According to PBEsol, ordered Ge₀.₅Si₀.₅C in P3m1 (ε_biax = +3.6% in the (112̄0) plane) has a lattice constant a of 3.225 Å, a lattice constant c of 5.365 Å, a density of 4.388 g/cm³, a mean distance to the nearest neighbour of 1.946 Å, a shortest distance from Ge to its first shell of neighbours of 1.971 Å and a longest distance from Ge to its first shell of neighbours of 2.063 Å.
At the PBEsol level, MgZn₃S₃Te in P3m1 shows a bulk modulus of 63 GPa.
According to PBEsol, SrAl2TiO6 in R32 (remark: doubtful) has an electron effective mass of 1.50 electron masses.
According to PBE, As₂OTe₂ in P4/nmm has a formation energy of -0.12 eV per atom.
According to LDA, Ru2PtAg in P3m1 has a density of states within about 0.4 eV of the Fermi level of 0.669 states/eV per atom.
According to MACE-MPA-0 (machine-learned potential), Sc2Hf3C4O in R3m has an elastic constant C44 of 129.4 GPa.
At the vdW-DF-cx level, zinc-blende magnesium selenide in F4̄3m shows a shear modulus (Hill average) of 15.36 GPa, a Young's modulus (Hill average) of 41.38 GPa, an energy relative to the wurtzite structure of 5.49 meV/atom, a Poisson's ratio (Hill average) of 0.347 and a longitudinal speed of sound in a polycrystal of 4.552 km/s.
According to PBE, ScPb₂BiO₆ in Fm3̄m has an electron effective mass of 0.41 electron masses.